First-principles data

At the PBEsol level, a 2D form of neptunium triiodide (NpI$_{3}$) (remark: doubtful) shows a calculated band gap of 0.00 eV.